| formula | method | most stable charge with Fermi level in mid gap [e] | highest stable charge [e] | lowest stable charge [e] |
|---|---|---|---|---|
| isolated gold adatom on an unsupported 2H-WSe2 monolayer | HSE06 | 0.00 | 1 | -1 |